Computed values

* antipolar orthorhombic (Pbca) Hf0.25Zr0.75O2 with uncompensated vacancies on 3.12% of the O sites, stress-free, one quasi-random Zr24Hf8O62 cell: r2SCAN+rVV10 average AIM (Bader) charge of Hf 2.73 e, average AIM (Bader) charge of Zr 2.59 e, average AIM (Bader) charge of O -1.35 e